First-principles data

Within HSE, Ce2I3Cl2 (space group C2/m) is found to have a largest sphere-integrated Ce moment magnitude of 1.25 Bohr magnetons.
Within HSE, the barium calcium iron oxide BaCaFe₄O₇ (space group No. 9) is found to have a largest sphere-integrated Fe moment magnitude of 3.74 Bohr magnetons and a largest sphere-integrated O moment magnitude of 0.26 Bohr magnetons.